Calculated properties

1. bare monoclinic-phase HfO$_2$ ($\bar{1}$11) substrate, surface Hf atom (bonded to 5 O, and to F of the adsorbate; 1.4 Å below the adsorbate-free surface's top heavy atom) beside reacted XeF2 (split into Xe (on Hf) and 2 × F (on Hf)), coverage 0.76 × 10¹⁴ cm⁻²: r²SCAN ΔSCF on r²SCAN+rVV10 geometries (remark: its lab check passed, but had no case like this; its calibration, in a metal, may not carry over; other products may be lower; less sure for a transition metal in a compound) E$_B$(Hf 4f7/2) (adsorbate-free surface E$_{vac}$ = 0, calibrated to one experimental line) 21.66 eV